We ran r2SCAN meta-GGA on a silicon monovacancy near the interface of SiO2 with the (111) face of silicon (0.7 Å into the Si from interface 2, at a site bonded to 1 O + 3 Si) (remark: one site in one model; one charge is only metastable; a lower electronic state wasn't relaxed; a nearby site is lower; a lower state of another sort isn't counted; the defect moves or rebonds away from this site; the same calculation in HSE06 missed its lab check) and found that its trap energy E_T − E_V for the +2/+1 transition, referenced to the Si valence band is -0.18 eV.

We ran HISS on a silicon monovacancy near the interface of Al2O3 with the (001) face of silicon (4.6 Å into the Si from interface 2, the lower (001) face of Si against Al2O3, at a site bonded to 4 Si) (remark: one site in one model; the same calculation in HSE06 missed its lab check) and found that its trap energy E_T − E_V for the +1/0 transition, referenced to the Si valence band is 0.30 eV.